DFT results

With PBEsol, we obtain for the band of the Hf-N stretch of NH bonded to C and Hf (mixed with the skeletal bend at C bonded to two C and N; skeletal bend at Hf bonded to N and six O; the lower in wavenumber of 2 such; one mode per cell) at the reacting site after the step OH* + aniline → NHPh* + H2O on hydroxylated monoclinic HfO$_2$($\bar{1}$11) with terminal and bridging OH densities of 2.3 and 2.3 nm⁻² respectively (A$_{cell}$ = 1.3 nm²) (remark: the product may have lower forms) a d$_{avg}$ of the bonds involved in the stretching mode of 2.133 Å. Calculations on a single Nb adatom on α-cristobalite SiO$_2$(101) with 4.9 F per nm² (no chemical reaction with the support) with HSE06+D3(BJ)//r2SCAN+rVV10 (remark: the same calculation in r2SCAN+rVV10 missed its lab check; rests on an intact structure that is metastable against reacting with the surface) yield an E$_{bind}$ vs. free atom (> 0 if bound) of 0.45 eV.